Calculated properties

crystal, symmetry, method, E_form [eV/atom]
Au4LaBa3, No. 123, r2SCAN, -0.8